First-principles data

KSSeTl (space group Ima2) was studied in HISS+SOC, where its computed VBM–CBM gap equals 2.38 eV. AlNaO<sub>4</sub>Sn (space group I-4) was studied in TM, where its conduction-band effective mass equals 0.43 m_e. Within r2SCAN meta-GGA, InIrRhZr (space group I-4m2) is found to have a length of lattice vector a of 4.354 Å, a c of 7.169 Å, a calculated density of 12.25 g/cm^3 and a mean distance to the closest neighbouring atom of 2.820 Å. Cs<sub>6</sub>OS<sub>2</sub> (space group P-3m1) was studied in WC, where its computed VBM–CBM gap equals 1.98 eV.